First-principles data

Task: estimate the r2SCAN result for the phosphorus interstitial in tungsten (W) (Pm-3n) (PH3 and H2 partial pressures of 1 bar each, compound formation neglected) (remark: not checked against measurements).
Answer: base-10 logarithm of the solid solubility of phosphorus at 100 °C in atoms per matrix atom -52.7, base-10 logarithm of the solid solubility of phosphorus at 400 °C in atoms per matrix atom -29.1 and base-10 logarithm of the solid solubility of phosphorus at 800 °C in atoms per matrix atom -18.0

Task: estimate the r2SCAN on rescaled RPBE geometries result for interstitial P in Co (Fm-3m) (ferromagnetic, under 1 bar each of PH3 and H2, if no compound forms) (remark: not checked against measurements; this functional tends to overestimate metals' moments).
Answer: base-10 logarithm of the solid solubility of phosphorus at 100 °C in atoms per matrix atom -34.5, base-10 logarithm of the solid solubility of phosphorus at 400 °C in atoms per matrix atom -18.5 and base-10 logarithm of the solid solubility of phosphorus at 800 °C in atoms per matrix atom -11.0